Nb3MoS5Se3 (Pm)
functional: DFT-LDA
remark: doubtful: it includes the strain energy of another functional's geometry
enthalpy of formation: -1.12 eV atom⁻¹

ZrSi2N4 (I-42d, tetragonal)
functional: GGA-PBEsol
remark: doubtful: it includes the strain energy of another functional's geometry
enthalpy of formation: -1.44 eV atom⁻¹

TiTaC2 (P4/mmm, tetragonal)
functional: MACE-MPA-0 (machine-learned potential)
enthalpy of formation: -0.82 eV atom⁻¹

RbFeCl4 (P4/mmm, tetragonal)
functional: GGA-PBEsol
enthalpy of formation: -1.15 eV atom⁻¹